At the rev-vdW-DF2 level, CH2CNH adsorbed on Si-terminated CoSi2(111) shows a ΔZPE of adsorption of 0.1 eV, a q_Bader(ads) of -1.17 e, an adsorbate-induced work function change, one adsorbate per 1.12 nm² of -0.72 eV and a highest harmonic vibrational frequency of the adsorbate of 3337 cm⁻¹. According to rev-vdW-DF2, MeCpH adsorbed on Rh(211) (MeCpH: 1-methylcyclopentadiene) has a ΔZPE of adsorption of 0.02 eV, a q_Bader(ads) of -0.04 e, an adsorbate-induced work function change, one adsorbate per 1.07 nm² of -0.80 eV and a highest harmonic vibrational frequency of the adsorbate of 3099 cm⁻¹.